Calculated properties

compound, system, method, remark, "ΔIP vs. bare film (bulk VBM reference, mean of both surfaces) [eV]"
"freestanding (101)-oriented HfO2 thin film 8 cation layers thick, cut from the ferroelectric orthorhombic Pca2_1 phase", "top and bottom surfaces each losing 1 O per 36 Å² cell and gaining 2 Cl per O lost, polar direction c", one-shot HSE06 on r2SCAN+rVV10 orbitals and geometries, not checked against measurements; the bare film is only metastable; it may have no barrier to the lower form; only metastable, 2.06
"slab model of the tetragonal ZrO2 (112) surface (P42/nmc, free-standing, 8 cation layers)", "orientation given for a 3.6 × 3.6 × 5.2 Å bulk cell, each surface carrying 1 adsorbed HF per 37 Å²", r2SCAN+rVV10, not checked against measurements; the bare film is only metastable; it may have no barrier to the lower form; sensitive to the arrangement of H; only metastable, 1.51
"freestanding (100)-oriented Hf0.5Zr0.5O2 thin film 6 cation layers thick, cut from the ferroelectric orthorhombic Pca2_1 phase", "polar axis along c, alternating Hf and Zr planes, 1 HF adsorbed per 26 Å² surface cell on each side", HSE06 on r2SCAN+rVV10 geometries, not checked against measurements; the bare film is only metastable; sensitive to the arrangement of H, 0.16